First-principles data

When a threefold-coordinated As with a dangling bond (bonded to three Ga) near the HfO₂/GaAs(110) interface (1.2 Å into the GaAs from interface 2, the lower (110) face of GaAs against HfO2, total charge 0, reaction: As• + H2O → As-OH + H) is calculated with r²SCAN+rVV10 (remark: one path at one site in one model; the released atom ends up bonded, not free; an end point may not be fully relaxed; the path dips below its start; not checked against measurements), the energy of the initial state with respect to the neutral dangling bond plus free H₂O is -0.91 eV.

When C_3≡C• dangling bond near the interface of SiO₂ on diamond(111) (0.7 Å into the diamond from interface 1, total charge 0, reaction: C• + H2O → C-OH + H) is calculated with RPBE (remark: one path at one site in one model; an end point may not be fully relaxed; not checked against measurements), the energy of the initial state with respect to the neutral dangling bond plus free H₂O is 0.39 eV, the energy of the transition state with respect to the neutral dangling bond plus free H₂O is 3.78 eV and the ΔEFS vs. DB⁰ + H₂O(g) is 3.19 eV.